Computed values

C6F4I2 in No. 14, ε_biax = -2% in the (001) plane; r2SCAN+rVV10+SOC (remark: doubtful); harmonic mean of the directional hole effective masses 1.844 m_0